First-principles data

Q: What does HSE06 give for ZnMgPtSb [F-43m]?
A: The calculated bandgap is 0.00 eV.

Q: What does r²SCAN give for Ti3TaIn2 [P4/mmm] (at 2.5 GPa)?
A: The a is 3.294 Å, the c lattice constant is 10.03 Å, the calculated density is 8.452 g/cm³, the mean nearest-neighbour (NN) spacing is 2.842 Å, the shortest center-to-vertex distance in the Ta coordination polyhedron is 2.769 Å and the longest Ta–X distance (X = first-shell neighbor) is 2.769 Å.

Q: What does HISS give for TiInNaF₆ [P312, No. 149] (remark: doubtful)?
A: The directional harmonic mean hole mass ⟨1/mh*⟩⁻¹ is 1.967 m0.

Task: estimate the r²SCAN result for La₂BaO₂ [I4/mmm, No. 139].
Answer: calculated density 4.256 g/cm³, mean nearest-neighbour (NN) spacing 2.748 Å, a 4.191 Å, c lattice constant 19.86 Å and mean distance between the lanthanum site and the 4 closest atoms 2.387 Å

Task: estimate the HSE06 result for VNbTa₄N₆ [P6̄, No. 174].
Answer: E_f -1.25 eV/atom

Task: estimate the HSE06 result for Ga2Al3As3Sb2 [Imm2].
Answer: calculated min. direct gap 1.416 eV

Task: estimate the r²SCAN result for Zn₄SnSe₅ [Imm2, No. 44] (+0.5% biaxial strain in the (001) plane).
Answer: calculated min. direct gap 1.385 eV

Q: What does PBEsol+D3 give for Ba₂SeTe [P4/mmm, No. 123]?
A: The calculated bandgap is 1.89 eV.

Q: What does AM05 give for Ir₃Fe [P6₃/mmc, No. 194] (remark: not the ground state)?
A: The net magnetic moment μ is 0.70 μB per atom.

Task: estimate the PET-OMat-S (machine-learned potential) result for AuCs₃Br₂ [Immm, No. 71].
Answer: highest phonon frequency at q = 0 for the cell used in the calculation 73.25 cm⁻¹

Q: What does PBEsol give for LaNi2B2 [C2/c]?
A: The DOS near EF (about ±0.2 eV) is 0.507 states/eV per atom, the Hill-averaged shear modulus GH is 51.33 GPa, the VRH-averaged elastic modulus E is 139.0 GPa, the ν_VRH is 0.354, the polycrystalline longitudinal elastic wave velocity vl is 5.616 km s⁻¹ and the transverse elastic wave velocity in the polycrystal is 2.669 km s⁻¹.

Task: estimate the HSE06 result for TiNbMo4 [F-43m].
Answer: mean atomic volume 16.7 Å^3/atom

Q: What does vdW-DF-cx give for NbRu2RhAl2 [P2/m]?
A: The DOS near EF (about ±0.4 eV) is 0.260 states/eV per atom.

Q: What does PBEsol give for ScNb5 [Cmmm]?
A: The lowest q = 0 optical phonon frequency ν_opt (minus sign if imaginary) is 113.5 cm⁻¹.

Q: What does PBEsol give for SbScO3 [R3m]?
A: The highest phonon frequency at q = 0 for the cell used in the calculation is 718.5 cm⁻¹.

Task: estimate the revTPSS result for Mg₂SrO₃ [Immm, No. 71].
Answer: calculated bandgap 3.39 eV